With DFT (LDA), we obtain for layered hexagonal (held flat) Al0.75Sc0.25N with Si on 4.17% of the cation sites and C on 4.17% of the anion sites (stress-free, one quasi-random Al34Sc12Si2C2N46 cell) (remark: not checked against measurements) an energy relative to the wurtzite phase of 94.3 meV per formula unit. With DFT (LDA), we obtain for layered hexagonal (held flat) GaN with Ca on 8.33% of the cation sites and Nb on 4.17% of the cation sites (stress-free, one quasi-random Ga42Ca4Nb2N48 cell) (remark: not checked against measurements) an energy relative to the wurtzite phase of 360.9 meV per formula unit. Calculations on zinc blende Zn₀.₆₇Mg₀.₃₃O doped with 4.17% Be on the cation sites (stress-free, Zn₃₀Mg₁₆Be₂O₄₈ SQS supercell, one configuration) with DFT (r2SCAN) (remark: not checked against measurements) yield an energy relative to the wurtzite phase of 25.2 meV per formula unit. With DFT (r2SCAN), we obtain for zinc blende ZnO with Ca on 16.7% of the cation sites (stress-free, one quasi-random Zn40Ca8O48 cell) (remark: not checked against measurements) an energy relative to the wurtzite phase of 33.4 meV per formula unit. Calculations on Sr+Ti co-substituted rocksalt AlN (cation-site fractions: 4.17% Sr, 4.17% Ti) (stress-free, Al₄₄Sr₂Ti₂N₄₈ SQS supercell, one configuration) with DFT-PBEsol (remark: the same calculation in r2SCAN+rVV10 missed its lab check) yield an energy relative to the wurtzite phase of 259.0 meV per formula unit. Calculations on zinc-blende-type GaN alloyed with Be and Sn at cation fractions of 4.17% and 4.17%, respectively (stress-free, Ga₄₄Be₂Sn₂N₄₈ SQS supercell, one configuration) with DFT-PBEsol (remark: not checked against measurements) yield an energy relative to the wurtzite phase of 18.5 meV per formula unit. With r2SCAN+rVV10, we obtain for Al-doped rocksalt Zn₀.₆₇Mg₀.₃₃O with Al on 12.5% of cation sites and charge-compensating cation vacancies on 6.25% (stress-free, Zn₂₃Mg₁₆Al₆O₄₈ SQS supercell, one configuration) (remark: this method missed its lab check) an energy relative to the wurtzite phase of -39.2 meV per formula unit. Calculations on Ga+Y co-substituted rocksalt AlN (cation-site fractions: 8.33% Ga, 8.33% Y) (stress-free, Al₄₀Ga₄Y₄N₄₈ SQS supercell, one configuration) with DFT (r2SCAN) (remark: the same calculation in r2SCAN+rVV10 missed its lab check) yield an energy relative to the wurtzite phase of 422.3 meV per formula unit.